harmonic transition-state theory on optB88-vdW//rev-vdW-DF2 predicts that the surface reaction CH2CH_ads → CH2_ads + CH_ads on TaSi2(10-12), Si termination (remark: the same calculation in rev-vdW-DF2 missed its lab check on barriers) has a log10 of the forward rate constant in s⁻¹ (200 °C) of 5.9, a log10 of the forward rate constant in s⁻¹ (300 °C) of 7.1 and a log10 of the forward rate constant in s⁻¹ (400 °C) of 8.0.
PBE0-D3(BJ)//ωB97X-D3(BJ) predicts that gaseous TaCl4(NHtBu) (name: (tert-butylamido)tetrachlorotantalum) (remark: not checked against measurements; the ion is at best metastable) has an adiabatic ionization energy of 8.49 eV.
RPBE//r²SCAN+rVV10 gives the reaction SiH2CH3* → SiH* + CH4(g) (elimination from an adsorbed fragment; the group's CH3 leaves with one of its own H atoms) at two bonded surface atoms (Si-SiH2CH3 and Si-H) on otherwise H-saturated Si(110) (1.25 nm² cell) (remark: not checked against measurements) an activation barrier (from the start of the path) of 2.62 eV and a reverse barrier (from the adsorbed products) of 1.07 eV.
r²SCAN+rVV10 gives TaF5 on F-terminated monoclinic HfO2(-111), 18.3 F per nm² (coverage 0.76 per nm², intact) (remark: the surface is metastable, as it has a lower form; a bond of the surface opens) a shortest bond from adsorbate F to surface Hf of 2.14 Å, a shortest bond from adsorbate Ta to surface F of 1.98 Å and a largest change in Ta-F bond length on adsorption of 0.192 Å.
r²SCAN+rVV10 gives the reaction SiH(NMe2)3 → SiH(NMe2)2* + NMe2* (SiH(NMe2)3 = tris(dimethylamino)silane) on bare W(110) (1.13 nm² cell) (remark: not checked against measurements) a reaction energy (from the separated reactants to the adsorbed products) of -3.45 eV.
ωB97M-V//ωB97X-D3(BJ) gives the gas-phase protolysis Ni(CH2CHCH2)Cp + N2H4 → Ni(CH2CHCH2)(NH2NH) + CpH (remark: this method missed its lab check on activation energies) an activation enthalpy at 298 K (from separated reactants, singlet path) of 107.4 kJ/mol.
harmonic transition-state theory on rev-vdW-DF2 gives the reaction AlH(CH3)Cl* → AlH(CH3)* + Cl* on Al/Ir-terminated IrAl(110) (remark: this method missed its lab check on barriers) a log10 of the reaction probability per collision from the gas (300 °C) of 0.0.
harmonic transition-state theory on optB88-vdW//rev-vdW-DF2 gives the reaction MoO2Br* → MoO2* + Br* on Mo(321) (remark: the same calculation in rev-vdW-DF2 missed its lab check on barriers) a log10 of the forward rate constant in s⁻¹ (200 °C) of 11.3, a log10 of the forward rate constant in s⁻¹ (300 °C) of 11.5, a log10 of the forward rate constant in s⁻¹ (400 °C) of 11.7 and a log10 of the backward rate constant in s⁻¹ (300 °C, per site at unit coverages) of 4.3.
B2GP-PLYP-D3(BJ)//ωB97X-D3(BJ) predicts that the gas-phase ion-pair formation e⁻ + SnClI2 → SnI2⁺ (rearranged) + Cl⁻ + e⁻ (remark: not checked against measurements) has a thermochemical threshold energy at 0 K of 7.16 eV.
RPBE//r²SCAN+rVV10 gives the reaction Y(acac)* + F* + Sn(acac)2(g) → Y(acac)2* + SnF(acac)(g) at a top Y atom (originally bonded to 8 F) on YF3(010) (1.66 nm² cell) (remark: not checked against measurements; a state may be metastable) a reaction energy of the ligand's uptake of 0.65 eV.
r²SCAN on r²SCAN+rVV10 geometries predicts that a surface N atom (bonded to Si, and to W of the adsorbate; accepting an H bond from N; level with the adsorbate-free surface's top heavy atom) beside the adsorbed product of the step N-H* + WCl5 → N-WCl4* + HCl on (0001) surface of β-Si3N4 with NH2 and NH coverages of 6.0 and 6.0 nm⁻² (coverage 0.67 per nm²) (remark: the product may have lower forms) has a Bader charge of N (ground state) of -1.50 e and a Bader charge of N (with the core hole, counting its charge) of -1.26 e.
RPBE on rescaled rev-vdW-DF2 geometries predicts that inward diffusive transport of N at the mixed Ni–Si termination of NiSi(111) (axes b < a < c, 1.3 N atoms/nm², from its most stable site up to 2.15 Å deep to that 2.15 to 4.3 Å deep) (remark: not checked against measurements; a whole plane shifted sideways, so it may depend on the slab's size) has an overall barrier (without zero-point energy) of 1.21 eV.
LAK on r²SCAN geometries predicts that an In atom (bonded to 5 O; 3.12 Å from the defect) at interstitial H (charge -1; as H on metal; nearest metals In at 2.0 Å, In at 2.0 Å, In at 2.7 Å, In at 3.1 Å and In at 3.2 Å) in amorphous In-Zn-O with In:Zn = 5:1 (remark: such values missed their lab check, which had only other elements; a learned potential made the glass; usually not the lowest form at this charge; includes a lasting rearrangement of the glass) has a quadrupole coupling C_Q of ¹¹⁵In of 170 MHz.
r²SCAN+rVV10 predicts that the reaction Al* + 3 F* + 2 H(Me2amd)(g) → Al vacancy + AlF(Me2amd)2(g) + 2 HF(g) (Me2amd = N,N'-dimethylacetamidinate) at a top Al atom (originally bonded to 4 F and 2 O) on AlOF in amorphous form (in a rebuilt form of the surface, 1.39 nm² cell) (remark: this method missed its lab check on which materials etch; one site of one small amorphous model) has an overall reaction energy per atom removed of 5.78 eV.
r2SCAN predicts that an O atom (bonded to 2 In and 1 Zn; 2.91 Å from the defect) at an O vacancy holding two H (charge +2; as one H on metal and a hydroxyl; the missing O was bonded to 1 Ga and 3 Zn; nearest metals Zn at 1.8 Å, Zn at 1.9 Å, Zn at 2.7 Å, Ga at 3.1 Å and In at 3.4 Å) in amorphous InGaZnO4 (remark: not checked against measurements; a learned potential made the glass; without the cell's charged background, about 0.2 eV higher per unit of positive charge; with the core hole its sign may differ) has an initial-state O 1s binding-energy shift (relative to its element's mean in the defect-free film) of -0.34 eV and an initial-state O 1s binding-energy shift (relative to the same atom without the defect) of 0.01 eV.
LDA gives ZrO2 in the tetragonal P42/nmc phase with 12.5% scandium and 12.5% tantalum substitution on the cation sublattice (stress-free, one quasi-random Zr24Sc4Ta4O64 cell) (remark: not checked against measurements) a calculated band gap (counting any defect levels) of 3.8 eV.
HSE06 predicts that a vacancy on the aluminum sublattice (V_Al) in θ-aluminum oxide (space group C2/m) (charge -2, spin 1/2, on the Al site with 4 O at a mean 1.77 Å, about Cs symmetry, nucleus: Al with 6 O at 1.85 to 2.02 Å, 1.9 Å from the atom with the most spin, mean of 2 alike) has a quadrupole coupling eQVzz/h of ²⁷Al of 3.58 MHz, a field-gradient asymmetry η of 0.36, a net spin on the atom (in its Voronoi cell) of -0.005 electrons, a net s spin on the atom (in its PAW sphere) of -0.003 electrons, a net p spin on the atom (in its PAW sphere) of -0.005 electrons and a net d spin on the atom (in its PAW sphere) of -0.001 electrons.
CCSD(T)//ωB97X-D3(BJ) predicts that the gas-phase dissociative ionization e⁻ + 4-MeC6H4NH2 → C7H7⁺ (SMILES Cc1cc[c]cc1) + NH2 + 2 e⁻ (parent molecule: 4-methylaniline) has a thermochemical threshold energy at 0 K of 12.50 eV.
DLPNO-CCSD(T)/CBS//B3LYP-D4 plus ωB97M-V/SMD solvation predicts that the solution-phase reaction HF + Ge(SiH3)4 → GeF(SiH3)3 + SiH4 (solvent: water) (undissociated molecules at 1 mol/L in pure water, no explicit solvent) (remark: checked against only a few measurements; the continuum hydrates HF too weakly) has a Gibbs energy of reaction at 25 °C of -1.6 kJ/mol.
rev-vdW-DF2 gives the reaction Ru(CH3NC(CH3)NCH2)(Me-amd)* → Ru(Me-amd)* + CH3NC(CH3)NCH2* on Ru(0001) (Me-amd: N,N'-dimethylacetamidinate) a Ru-N distance in the transition state (breaking bond) of 2.66 Å, a magnitude of the transition state's imaginary frequency (rigid slab) of 136 cm-1, a net Bader charge on the adsorbate in the transition state of -0.44 e and a zero-point correction to the forward barrier of -0.03 eV.
ωB97M-V/SMD//B3LYP-D4 gives the second transition state in the aqueous cleavage of the Si-Si bond of SiH2-SiH2 in the ring SiH2(SiH2)5 (a cluster model of amorphous silicon) by OH⁻ (3 further explicit waters, etchant at 1 mol/L, associative path; at this point: Si-Si breaks) a Si-Si Wiberg bond order (bond to the leaving group) of 0.73, an intrinsic atomic orbital charge on the central Si of 0.56 e and an intrinsic atomic orbital charge on the leaving Si of 0.02 e.
ωB97M-V/C-PCM//B3LYP-D4 gives peracetic acid oxidation of the Ge–Ge bond of the Ge model cluster GeH(GeH3)2–GeH3 in water (3 further explicit waters, etchant at 1 mol/L, one-step oxidation) (remark: this method missed its lab check; B3LYP-D4 and ωB97M-V disagree, so the saddle may be misplaced; probably too high, as this functional overestimates saddles with a long O-O bond; ωB97M-V's barriers for Ge and SiGe are far above those from measured etch rates) a Gibbs energy barrier at 25 °C (largest rise from the reactants or any minimum reached first) of 159.6 kJ/mol and a log10 of the Eyring rate per bond in s⁻¹ (25 °C, 1 mol/L of etchant) of -15.2.
harmonic transition-state theory on rev-vdW-DF2 gives the reaction cyclo[CH(SiI3)CHCHCHCH]* → cyclo[CH(SiI2)CHCHCHCH]* + I* on Si-terminated hexagonal MoSi2(10-11) (remark: this method missed its lab check on barriers; the surface itself rearranges) a log10 of the backward rate constant in s⁻¹ (300 °C, per site at unit coverages) of -2.0.
r2SCAN predicts that Co segregant at the N-terminated Cu(111)/TiN(111) coincidence interface (one solute atom per 0.66 nm², matched at 4:3 surface cells, rotated by 30°, TiN strained by -2.4% and -2.4%) (remark: not checked against measurements; an idealized interface, with no sites tried inside the TiN) has a segregation energy from a substitutional site in bulk Cu (negative if bound) (most stable site) of -0.29 eV.
transition-state theory on optB88-vdW//r²SCAN+rVV10 predicts that Hf(NO3)4 adsorbed on a full inhibitor layer of butanethiol (bound by BuSH → C4H9S* + ½ H2; 6.1 per nm²) on Cu(111) (clean surface) (1.48 nm² cell, gas at 10 Pa) (remark: not checked against measurements; with estimated vibrations) has a log10 of the equilibrium fractional coverage by the intact molecule, ignoring reactions (250 °C) of -6.1.
HSE06 predicts that an O atom (bonded to 3 Hf at 2.08 to 2.48 Å and 1 In at 2.21 Å; 2.4 Å into the amorphous HfO2 from the interface) in a stack of amorphous HfO2 on amorphous In2O3 (remark: one small model of the interface) has an intrinsic-atomic-orbital (IAO) charge of O (ground state) of -0.80 e.
ωB97X-D3(BJ) predicts that the gas-phase complex formed between NbCl5 and HN(CH3)2 before protolysis releases HCl and leaves Nb(N(CH3)2)Cl4 (singlet) has a Nb-Cl distance (bond that the reaction breaks) of 2.33 Å, a Nb-Cl Mayer bond order (bond that the reaction breaks) of 1.08, a H-N distance (bond that the reaction breaks) of 1.02 Å, a H-N Mayer bond order (bond that the reaction breaks) of 0.94, a Nb-N distance (bond that the reaction forms) of 2.38 Å and a Nb-N Mayer bond order (bond that the reaction forms) of 0.40.
ωB97M-V//ωB97X-D3(BJ) predicts that gaseous FeCp(CO)2 (name: dicarbonyl(cyclopentadienyl)iron) has an adiabatic ionization energy of 6.82 eV.
PBE0-D3(BJ) predicts that the gas-phase reaction Fe(CO)4(NH3) → Fe(CO)4 + NH3 has a Fe-N distance to the leaving ligand in the reactant of 2.068 Å, a total Wiberg-Mayer bond order to the leaving ligand of 0.33, a relaxed force constant of the bond that breaks of 137 N/m, a Bader charge on the leaving ligand in the reactant of 0.17 e and an electronic dissociation energy to unrelaxed fragments of 184 kJ/mol.
unimolecular rate theory on ωB97M-V//PBE0-D3(BJ) predicts that gaseous CH3NCH2 (10 Pa in 100 Pa of N2) (remark: this method missed its lab check on main-group rates; faster routes may be missing) has a log10 of an upper bound on the total one-step unimolecular decomposition rate in s⁻¹ (100 °C) of -25.5, a log10 of an upper bound on the total one-step unimolecular decomposition rate in s⁻¹ (200 °C) of -16.8, a log10 of an upper bound on the total one-step unimolecular decomposition rate in s⁻¹ (300 °C) of -11.3, a log10 of an upper bound on the total one-step unimolecular decomposition rate in s⁻¹ (400 °C) of -7.4 and a temperature at which an upper bound on the total one-step unimolecular decomposition rate reaches 0.01 s⁻¹ of 630 °C.
r²SCAN ΔSCF predicts that an arsenic dopant on a silicon site paired with interstitial hydrogen (As_Si–H_i) in 4H-silicon carbide (4H polytype, charge 0, on the Si site with 4 C at 1.88 to 1.89 Å, atom: C with 3 Si at 1.88 to 1.91 Å and 1 As at 1.93 Å, 1.9 Å from the defect) (remark: such values missed their lab check) has a core-level C 1s binding-energy shift (relative to the same site in the perfect crystal) of 0.51 eV, a core-level C 1s binding-energy shift (relative to the mean over C's sites in the perfect crystal) of 0.49 eV, an initial-state part of the C 1s shift (relative to the same site in the perfect crystal) of 0.68 eV and a final-state (screening) part of the C 1s shift (relative to the same site in the perfect crystal) of -0.17 eV.
CCSD(T)//ωB97X-D3(BJ) gives dissociative electron attachment to gas-phase AsO2H yielding As(O)H⁻ + O (remark: not checked against measurements) a thermochemical threshold energy at 0 K of 2.42 eV.